Formula  Case  Method  Remark  ⁶⁷Zn C_Q [MHz]
amorphous InGaZnO4 quenched at 270 K/ps  Zn atom (bonded to 4 O at 1.93 to 2.12 Å), defect-free, quenched sample 6  HSE06 on r²SCAN geometries  such values missed their lab check; a learned potential made the glass  25.4